Simulation summary

DFT (r2SCAN) predicts that a neutral vacancy on the Mn sublattice (VMn) (site 1 of 3) in Mn3Fe6CoPt2 (space group Pmm2, no. 25) (simulation box of 48 atoms) has an average DOS within approximately ±0.4 eV of the Fermi level of 0.733 states/eV per atom, a spin polarisation near the Fermi level of -47.67 %, a net spin magnetic moment per cell of 114.8 Bohr magnetons and a maximum spin magnetic moment on a single atom of 3.464 Bohr magnetons. DFT (PBEsol) predicts that the (100) surface plane of Fe3Al4 (space group I4/mmm, no. 139) (t_film = 5.9 Å) has an average DOS within approximately ±0.2 eV of the Fermi level of 0.834 states/eV per atom, a spin polarisation near the Fermi level of -20.07 % and a maximum spin magnetic moment on a single atom of 2.472 Bohr magnetons. r2SCAN+SOC predicts that the (110) surface plane of CaPtPdIn (space group F-43m, no. 216) (t_film = 4.7 Å) has a work function Φ of 3.04 eV. HSE12s+SOC predicts that a 2D sheet of Sb2AsSe2 (space group C2/m, no. 12) (2L) has a calculated Eg^dir of 0.916 eV. MACE-MPA-0 (machine-learned potential) predicts that AgGaSTe (space group Cc, no. 9) has a volume of 26.7 A^3/atom. optB88-vdW gives a neutral vacancy on the O sublattice (VO) (next to 1 Cd, 1 Mg and 2 Sn) in Mg3CdSn2O8 (space group Imm2, no. 44) (supercell size: 28 atoms, reference: pure elements) (remark: doubtful: it includes the strain energy of another functional's geometry) a formation energy of 4.02 eV. DFT (PBEsol) gives the (010) surface plane of Cd3S2Te (space group Fdd2, no. 43) (t_film = 12.8 Å) an E_vac − E_CBM of 4.36 eV. DFT (PBEsol) gives Ta2InSe2S2 (space group Imm2, no. 44) a ΔEf of -0.91 eV/atom.